DFT results

Crystal; Case; Method; Result
second transition state for Zr–O bond cleavage in Zr(OH)3-OZr(OH)3 (ZrO2 cluster model) by HF in aqueous solution; "1 further explicit water, etchant at 1 mol/L, a path on which the metal first binds the new group; at this point: H transfer"; ωB97M-V/SMD//B3LYP-D4; "WBI of the Zr–O bond to the leaving group 0.76; IAO charge on the central Zr atom 1.84 e; leaving O atom charge (IAO) -0.85 e"
the first transition state in the aqueous cleavage of the Zr-N bond of Zr(OH)3-NH2 (a cluster model of the oxidised surface of a nitride of Zr) by H3PO4; "3 further explicit waters, etchant at 1 mol/L, a path on which the metal first binds the new group; at this point: Zr-O forms"; ωB97M-V/SMD//B3LYP-D4; bond order (Wiberg) of the nascent Zr–O bond 0.12